According to DFT (LDA), Cr$_{3}$NbTi$_{2}$N$_{6}$ in P3m1, no. 156 (remark: doubtful: it includes the strain energy of another functional's geometry) has a formation energy per atom of -1.29 eV atom⁻¹.